[SevenNet-0 (machine-learned potential)] Hf2GeN (space group P63/mmc), oxygen at the nitrogen position, 1 in 8: substitution energy = -0.64 eV